Calculated properties

When free carriers (electrons) in Y6BaSi3B6O24F2 (P3m1) is calculated with HSE06 with spin–orbit coupling, the 900 K Seebeck coefficient when doped to 1e+18 carriers per cubic centimeter is -616 μV/K, the 900 K Seebeck coefficient when doped to 1e+19 carriers per cubic centimeter is -419 μV/K, the 900 K Seebeck coefficient when doped to 1e+20 carriers per cubic centimeter is -226 μV/K and the 900 K Seebeck coefficient when doped to 1e+21 carriers per cubic centimeter is -71 μV/K.
When holes in KAgF4 (I4/mcm) is calculated with r2SCAN with spin–orbit coupling (remark: The holes are so heavy that they may hop rather than move in bands, which the calculation assumes), the 900 K Seebeck coefficient when doped to 1e+18 carriers per cubic centimeter is 858 μV/K, the 900 K Seebeck coefficient when doped to 1e+19 carriers per cubic centimeter is 660 μV/K, the 900 K Seebeck coefficient when doped to 1e+20 carriers per cubic centimeter is 462 μV/K and the 900 K Seebeck coefficient when doped to 1e+21 carriers per cubic centimeter is 262 μV/K.